First-principles data

intermetallic Sc4Pt5Zn in P4/mmm | r2SCAN meta-GGA | mean Sc Bader volume: 9.9 Å^3 | mean Pt Bader volume: 23.8 Å^3 | mean Zn Bader volume: 11.2 Å^3
La2Se2S in Cmc2_1 | r2SCAN+rVV10 | mean La Bader volume: 22.2 Å^3 | mean Se Bader volume: 33.6 Å^3 | mean S Bader volume: 27.9 Å^3
intermetallic SrY3Zn4 in P4/mmm | r2SCAN meta-GGA | mean Sr Bader volume: 19.4 Å^3 | mean Y Bader volume: 18.4 Å^3 | mean Zn Bader volume: 29.3 Å^3
Pd8InP2 in C2/m | r2SCAN meta-GGA | mean Pd Bader volume: 16.1 Å^3 | mean In Bader volume: 15.5 Å^3 | mean P Bader volume: 12.0 Å^3
lanthanum yttrium selenide (LaY5Se6) in C2/m | r2SCAN meta-GGA | mean La Bader volume: 22.9 Å^3 | mean Y Bader volume: 16.4 Å^3 | mean Se Bader volume: 31.8 Å^3
InZr5S8 in Cm | r2SCAN meta-GGA | mean In Bader volume: 32.5 Å^3 | mean Zr Bader volume: 13.3 Å^3 | mean S Bader volume: 26.7 Å^3
lanthanum magnesium germanide (LaMg5Ge2) in Immm | r2SCAN meta-GGA | mean La Bader volume: 27.1 Å^3 | mean Mg Bader volume: 9.8 Å^3 | mean Ge Bader volume: 45.6 Å^3
Cu3NbTe3S in R3m | r2SCAN+rVV10 | mean Cu Bader volume: 15.6 Å^3 | mean Nb Bader volume: 15.0 Å^3 | mean Te Bader volume: 35.5 Å^3 | mean S Bader volume: 26.5 Å^3